DFT results

When Ti4ZnN2 in No. 63 is calculated with r²SCAN, the unscreened plasma frequency ω_p from the r²SCAN functional is 3.05 eV, the r2SCAN resistivity of a square wire of width 8 nm at 300 K is 28.1 micro-ohm cm, the electron-phonon resistivity at 77 K in the Ziman approximation is 2.44 micro-ohm cm, the Drude relaxation time at 300 K (r2SCAN) is 17.6 fs, the temperature coefficient of resistivity (TCR) due to electron-phonon scattering at 300 K, calculated with r2SCAN is 0.425 % per K and the resistivity anisotropy ρ_max/ρ_min (r2SCAN) is 3.35.
We ran r²SCAN on Ba3Pt7B2 in No. 166 and found that its unscreened plasma frequency ω_p from the r²SCAN functional is 2.99 eV, its r2SCAN resistivity of a square wire of width 8 nm at 300 K is 30.5 micro-ohm cm, its ρ_ph(77 K) from Ziman's formula with r2SCAN is 5.09 micro-ohm cm, its electron momentum relaxation time at 300 K (Drude model) is 19.8 fs, its temperature coefficient of resistivity (TCR) due to electron-phonon scattering at 300 K, calculated with r2SCAN is 0.373 % per K and its resistivity anisotropy ρ_max/ρ_min (r2SCAN) is 2.70.
When LiPt in No. 187 is calculated with the bands' velocities (r2SCAN, with PBEsol's spin-orbit correction), the unscreened plasma frequency ω_p from the r²SCAN functional is 6.41 eV.
We ran the bands' velocities (r2SCAN, with PBEsol's spin-orbit correction) on Sn4P3 in R-3m and found that its unscreened plasma frequency ω_p from the r²SCAN functional is 4.68 eV.
When TiV3Zn2C2 in P3m1 is calculated with r²SCAN, the unscreened plasma frequency ω_p from the r²SCAN functional is 2.48 eV, the r2SCAN resistivity of a square wire of width 8 nm at 300 K is 85.2 micro-ohm cm, the ρ_ph(77 K) from Ziman's formula with r2SCAN is 13.15 micro-ohm cm, the Drude relaxation time at 300 K (r2SCAN) is 9.4 fs, the temperature coefficient of resistivity (TCR) due to electron-phonon scattering at 300 K, calculated with r2SCAN is 0.376 % per K and the resistivity anisotropy ρ_max/ρ_min (r2SCAN) is 2.15.
When Ho3Cu4Sn4 in No. 12 is calculated with r²SCAN, the unscreened plasma frequency ω_p from the r²SCAN functional is 3.17 eV, the r2SCAN resistivity of a square wire of width 8 nm at 300 K is 33.8 micro-ohm cm, the ρ_ph(77 K) from Ziman's formula with r2SCAN is 4.35 micro-ohm cm, the Drude relaxation time at 300 K (r2SCAN) is 21.8 fs, the temperature coefficient of resistivity (TCR) due to electron-phonon scattering at 300 K, calculated with r2SCAN is 0.348 % per K and the ratio of the resistivity along the least conductive direction to that along the most conductive is 2.36.
When MgTi4N5 in Immm is calculated with r²SCAN, the unscreened plasma frequency ω_p from the r²SCAN functional is 5.11 eV, the r2SCAN resistivity of a square wire of width 8 nm at 300 K is 32.2 micro-ohm cm, the ρ_ph(77 K) from Ziman's formula with r2SCAN is 2.87 micro-ohm cm, the Drude relaxation time at 300 K (r2SCAN) is 5.6 fs, the temperature coefficient of resistivity (TCR) due to electron-phonon scattering at 300 K, calculated with r2SCAN is 0.433 % per K and the resistivity anisotropy ρ_max/ρ_min (r2SCAN) is 2.02.
We ran the bands' velocities (r2SCAN, with PBEsol's spin-orbit correction) on TaMo2B2 in No. 127 and found that its unscreened plasma frequency ω_p from the r²SCAN functional is 4.60 eV.
When Ti6C3O2 in C2/m is calculated with r²SCAN, the unscreened plasma frequency ω_p from the r²SCAN functional is 2.95 eV, the r2SCAN resistivity of a square wire of width 8 nm at 300 K is 45.8 micro-ohm cm, the ρ_ph(77 K) from Ziman's formula with r2SCAN is 1.52 micro-ohm cm, the Drude relaxation time at 300 K (r2SCAN) is 19.4 fs, the temperature coefficient of resistivity (TCR) due to electron-phonon scattering at 300 K, calculated with r2SCAN is 0.475 % per K and the resistivity anisotropy ρ_max/ρ_min (r2SCAN) is 1.47.
We ran r²SCAN on K2AgAu in No. 63 and found that its unscreened plasma frequency ω_p from the r²SCAN functional is 2.75 eV, its r2SCAN resistivity of a square wire of width 8 nm at 300 K is 31.3 micro-ohm cm, its ρ_ph(77 K) from Ziman's formula with r2SCAN is 6.49 micro-ohm cm, its Drude relaxation time at 300 K (r2SCAN) is 23.2 fs, its phonon-limited TCR at 300 K is 0.338 % per K and its resistivity anisotropy ρ_max/ρ_min (r2SCAN) is 2.83.
We ran r²SCAN on La5AlTe4 in No. 87 and found that its unscreened plasma frequency ω_p from the r²SCAN functional is 2.87 eV, its r2SCAN resistivity of a square wire of width 8 nm at 300 K is 53.1 micro-ohm cm, its ρ_ph(77 K) from Ziman's formula with r2SCAN is 7.45 micro-ohm cm, its Drude relaxation time at 300 K (r2SCAN) is 15.0 fs, its temperature coefficient of resistivity (TCR) due to electron-phonon scattering at 300 K, calculated with r2SCAN is 0.351 % per K and its resistivity anisotropy ρ_max/ρ_min (r2SCAN) is 1.34.
We ran r²SCAN on Hf2CN in No. 166 and found that its unscreened plasma frequency ω_p from the r²SCAN functional is 6.94 eV, its r2SCAN resistivity of a square wire of width 8 nm at 300 K is 24.6 micro-ohm cm, its ρ_ph(77 K) from Ziman's formula with r2SCAN is 1.08 micro-ohm cm, its Drude relaxation time at 300 K (r2SCAN) is 9.3 fs, its phonon-limited TCR at 300 K is 0.458 % per K and its resistivity anisotropy ρ_max/ρ_min (r2SCAN) is 1.10.